{"compound": "PbHg5S2Te4", "space_group": "P3m1", "method": "PET-OMat-S (machine-learned potential)", "remark": "without LO-TO splitting", "highest Γ-point phonon frequency [1/cm]": 229}